Calculations on MgCdW2O6 (Pmn21) (-2.4% biaxial strain in the (010) plane) with DFT-PBEsol yield a strain energy of 11.37 meV atom⁻¹ and a half-trace of the in-plane stress tensor (compression negative) of -7.033 GPa.
With PBE+D3(BJ), we obtain for MoSeTe (No. 160) (under biaxial strain of +2.4% in the (0001) plane, other dimensions fixed) a theoretical smallest valence-to-conduction band gap at the same k-point of 1.161 eV.
With DFT-r2SCAN, we obtain for C8GeSi7 (No. 156) a C13 of 51.60 GPa, a C33 of 560.6 GPa, a C44 of 167.2 GPa, an isotropic Poisson ratio (VRH) of 0.159, an empirical-model Hv of 29.67 GPa and a polycrystalline longitudinal sound velocity of 11.60 km s⁻¹.
With DFT-PBE, we obtain for Nd2Ni12P7 (No. 174) a length of lattice vector a of 9.079 Å and a c-axis lattice parameter of 3.744 Å.
With DFT-PBE, we obtain for NbSb2Ta (No. 44) (remark: doubtful) a VRH shear modulus G of 55.28 GPa, a Young's modulus (Voigt–Reuss–Hill average) of 145.4 GPa, an isotropic Poisson ratio (VRH) of 0.315, a polycrystalline longitudinal sound velocity of 4.520 km s⁻¹, a transverse acoustic velocity vT in polycrystalline form of 2.347 km s⁻¹ and a ΘD (elastic) of 281.7 K.
With mBJ, we obtain for I2Li4PbSe2 (No. 123) (+2.4% [100] uniaxial strain) a theoretical smallest valence-to-conduction band gap at the same k-point of 1.342 eV.
With DFT-PBE, we obtain for NiSi2 (No. 225) (uniaxial strain ∥ [001]: +2.4%, transverse dimensions constant) (remark: without LO-TO splitting) an ω_max(Γ) of 305 1/cm.
With PET-OMAD-S (machine-learned potential), we obtain for TaMo4CN4 (P-6m2) a frequency of the lowest Γ-point optical mode (negative values denote imaginary frequencies) of 77.14 1/cm.
With DFT-r2SCAN, we obtain for CoIrRuTa (No. 47) (under biaxial strain of -1.5% in the (100) plane, other dimensions fixed) an average DOS within approximately ±0.2 eV of the Fermi level of 0.723 states/eV per atom, an average Fermi velocity of 4.375 10⁵ m/s, a strain energy of 13.58 meV atom⁻¹ and a half-trace of the in-plane stress tensor (compression negative) of -10.78 GPa.
Calculations on Hf3NbO8 (No. 38) with DFT-PBEsol (remark: doubtful: a missing or small moment may come from starting with too little spin, or none) yield an average DOS within approximately ±0.4 eV of the Fermi level of 0.347 states/eV per atom.
With DFT-PBEsol, we obtain for tetragonal F2Zn (-0.8% [100] uniaxial strain) an electron effective mass m* of 0.42 m0.
With DFT (LDA), we obtain for AgO2 (No. 63) an average DOS within approximately ±0.2 eV of the Fermi level of 0.686 states/eV per atom.
Calculations on NiAs-type PtSn with DFT-PBEsol yield a resistivity–mean free path product in the basal plane of 8.558 10⁻¹⁶ Ω m² and a ρλ along the c-axis of 16.08 10⁻¹⁶ Ω m².
Calculations on a two-dimensional (2D) nanosheet of GeInSbSe4 with HSE06@PBE yield a theoretical band gap of 0.85 eV.
Calculations on Ge3Sc2Se3Te3 (No. 12) (P = 1 GPa) with DFT-PBE yield a cell volume per atom of 25.7 A^3/atom.
Calculations on MoS8W3 (No. 44) (biaxial ε∥ = -2%, (010) plane) with GFN1-xTB (tight binding) (remark: doubtful) yield a hole effective mass (harmonic mean over directions) of 0.821 m0.
Calculations on NiAs-type CrSb with DFT-PBEsol yield a frequency of the lowest Γ-point optical mode (negative values denote imaginary frequencies) of 142.2 1/cm.
Calculations on Mg2Pd (No. 180) with EAM (force field) (remark: doubtful: it relaxed to a cell whose proportions differ from the given one's by over 8%) yield a cell volume per atom of 20.5 A^3/atom.
Calculations on CdNi2O4 (I41/amd) with PBE+U yield a cell volume per atom of 11.5 A^3/atom.
Calculations on MnNi2SnS6 (Cm) with rev-vdW-DF2 yield a shortest bond length from S to its first coordination sphere of 2.073 Å and a distance from sulfur to the furthest atom in its first coordination sphere of 2.566 Å.
Calculations on LiNO3 (No. 167) with DFT-PBEsol yield a theoretical smallest valence-to-conduction band gap at the same k-point of 3.390 eV.
Calculations on SSn2Te (No. 6) (lattice fixed to that of Ge2STe) with DFT (LDA) (remark: doubtful) yield an average Fermi velocity of 4.524 10⁵ m/s.
Calculations on Cu3Pd5 (No. 139) with MACE-MPA-0 (machine-learned potential) yield a formation energy of -0.08 eV/atom.
Calculations on CoNi2RuSi8 (No. 10) (biaxial ε∥ = -4.5%, (001) plane) with PET-OMat-S (machine-learned potential) yield a cell volume per atom of 13.2 A^3/atom.
With DFT-PBE, we obtain for Cu2MgO4Zn (No. 47) a cell volume per atom of 9.7 A^3/atom.
With revTPSS, we obtain for YAlSe3 (Imma) a theoretical smallest valence-to-conduction band gap at the same k-point of 0.764 eV.
With PET-OMat-S (machine-learned potential), we obtain for BaO6SrZr2 (No. 25) (uniaxial strain ∥ [100]: -3%, transverse dimensions constant) a strain energy of 13.11 meV atom⁻¹ and a uniaxial stress σ (positive in tension) of -9.550 GPa.
Calculations on a two-dimensional (2D) nanosheet of MoSSe (ε_biax = -2% in plane) with PET-OMAD-S (machine-learned potential) (remark: without LO-TO splitting) yield an ω_max(Γ) of 429 1/cm.
With rigid-ion Morse (force field), we obtain for O8Ti3Zr (No. 21) (biaxial ε∥ = +1.5%, (010) plane) a strain energy of 5.348 meV atom⁻¹ and a half-trace of the in-plane stress tensor (compression negative) of 4.688 GPa.
Calculations on Al2AsSb (No. 160) (biaxial ε∥ = -0.8%, (0001) plane) with MS2 yield a theoretical band gap of 0.99 eV.
With DFT-PBEsol, we obtain for GeIn2O7Si (No. 8) a cell volume per atom of 12.5 A^3/atom.
Calculations on Ta2W3C2N3 (P3m1) (-0.5% biaxial strain in the (0001) plane) with DFT-PBEsol yield a length of lattice vector a of 2.893 Å, a c-axis lattice parameter of 14.25 Å, a density of 15.74 g/cm^3, a mean nearest-neighbour distance of 2.182 Å, a shortest bond length from N to its first coordination sphere of 2.169 Å and a distance from nitrogen to the furthest atom in its first coordination sphere of 2.244 Å.